Simulation summary

nickel monosilicide (Pmmn) by MACE-MPA-0 (machine-learned potential) (remark: doubtful: it relaxed to a cell whose proportions differ from the given one's by over 8%) => formation energy -0.46 eV atom⁻¹ [expt.: NiSi (Pnma): formation enthalpy = -0.464 eV/atom (298 K)]
intermetallic NiFe, thin (001)-oriented layer, ≈9-Å-thick layer, film plane {110} in the underlying cubic frame, outermost Fe exchanged for Cu by DFT-PBE => work function 4.53 eV